Computed values

r²SCAN+rVV10 predicts that tetragonal Fr1 Gd1 Te4 [P4/nbm, no. 125] has a closest Te–Te contact distance of 2.80 angstrom, a shortest Gd–Te bond length of 3.22 angstrom and a shortest Fr–Te bond length of 3.97 angstrom.
DFT-r2SCAN gives CaCe2S2F4 [I4/mmm] a shortest Ca–F bond length of 2.38 angstrom, a shortest Ce–F bond length of 2.56 angstrom and a shortest Ce–S bond length of 2.92 angstrom.
DFT-r2SCAN gives orthorhombic Al2 Co1 La5 [Pbam, no. 55] a shortest La–Co bond length of 2.55 angstrom and a shortest La–Al bond length of 3.20 angstrom.
DFT-r2SCAN predicts that SrMg2MnN4 [Pmn21] has a shortest Mn–N bond length of 1.72 angstrom, a shortest Mg–N bond length of 2.07 angstrom and a shortest Sr–N bond length of 2.49 angstrom.
DFT-r2SCAN predicts that orthorhombic Ag1 Al2 Ba1 [Cmcm, no. 63] has a shortest Ag–Al bond length of 2.62 angstrom and a shortest Ba–Ag bond length of 3.44 angstrom.
DFT-r2SCAN gives tetragonal Al2 Pd3 Sc1 [P4/mmm, no. 123] a shortest Pd–Al bond length of 2.60 angstrom and a shortest Sc–Pd bond length of 2.90 angstrom.
r²SCAN+rVV10 predicts that monoclinic K1 Li1 Pb1 S2 [C2/m, no. 12] has a shortest Li–S bond length of 2.41 angstrom, a shortest Pb–S bond length of 2.64 angstrom and a shortest K–S bond length of 3.09 angstrom.
r²SCAN+rVV10 gives monoclinic Bi2 Ga1 La1 [P2_1/m, no. 11] a shortest Ga–Bi bond length of 2.80 angstrom and a shortest La–Ga bond length of 3.22 angstrom.
DFT-r2SCAN gives monoclinic Ag4 Br3 F2 [C2/c, no. 15] a shortest Ag–F bond length of 2.21 angstrom and a shortest Ag–Br bond length of 2.63 angstrom.
DFT-r2SCAN gives tetragonal Ge1 Ni4 Sb3 Sr2 [P-4m2, no. 115] a shortest Ni–Ge bond length of 2.51 angstrom, a shortest Ni–Sb bond length of 2.51 angstrom and a shortest Sr–Sb bond length of 3.35 angstrom.
DFT-r2SCAN predicts that hexagonal C2 P1 Sb1 Ta4 [P-6m2, no. 187] has a shortest Ta–C bond length of 2.19 angstrom, a shortest Ta–P bond length of 2.57 angstrom and a shortest Ta–Sb bond length of 2.90 angstrom.
r²SCAN+rVV10 predicts that orthorhombic Ba1 La2 S4 [Pnma, no. 62] has a shortest La–S bond length of 2.80 angstrom and a shortest Ba–S bond length of 3.20 angstrom.